DFT results

Task: estimate the SevenNet-0 (machine-learned potential) result for Ti5TaAl2C4 (P3m1).
Answer: heat of formation -0.8 eV per atom